Compound  Space group  System  Method  Remark  Resistivity ρ at 300 K [μΩ·cm]
Ru4CoAl5  P4/mmm  -  PBEsol  -  9.6
Ta₃NbW₄  No. 123  -  PBEsol  -  5.7
LaAgNiZn  R3m  -  r2SCAN  -  26.3
Sc₂TiN₃  No. 71  -  PBEsol  -  15.0
Ge₅C  No. 156  -  PBEsol  doubtful  66.2
Hf₂ZrAl  No. 123  -  PBEsol  -  32.2
HfTaAl₂  No. 65  lattice fixed to that of TiTaAl₂  PBEsol  -  15.9
LaW₂Si₂C  No. 123  -  r2SCAN  -  38.0
HfV3Ga2C2  P3m1  -  r2SCAN  -  46.9
Ti₂AuB₂  No. 65  -  r2SCAN  -  17.8
ScRhIn₅  No. 123  -  PBEsol  -  15.3
Au3Zn  Pm-3m  -  PBEsol  -  14.6
LaAl₃  No. 59  -  PBEsol  -  32.5
MoCu2  I4/mmm  -  r2SCAN  doubtful  11.3
CaAgZn2  R3m  -  PBEsol  -  15.8
SrSnC  P4/nmm  on the lattice of SrSnN  PBEsol  -  28.8
BaAl3Si  I4mm  -  r2SCAN  -  26.0
Au₃Al  No. 166  -  r2SCAN  -  16.1
NiSiGe  No. 216  -  r2SCAN  -  10.9
Al₂ScSn  No. 123  -  PBEsol  -  12.4
Zr6AgIn  Pm-3  -  PBEsol  -  41.2
Rh3Pt  Pm-3m  -  r2SCAN  -  5.8
Ti₆O  No. 162  -  PBEsol  -  62.2
Ta₂NbCN₂  No. 40  -  PBEsol  -  24.0
Ca₃Y  No. 221  -  r2SCAN  -  34.1
RuNi₃Si₈  No. 221  +1.6% isotropic strain within the (001) plane  PBEsol  -  13.2
PdNi₃Si₄  No. 38  +2% equibiaxial strain in (100), other strain components zero  r2SCAN  -  14.4
TiNbRu₆  No. 123  -  PBEsol  -  22.0
IrCu₂  No. 71  -  PBEsol  -  7.2
Ta3B2S  P63/mmc  -  PBEsol  -  23.0
V₂W₃C₂N₃  No. 187  -  PBEsol  -  57.4
WTaRh₆  No. 187  -  r2SCAN  -  15.1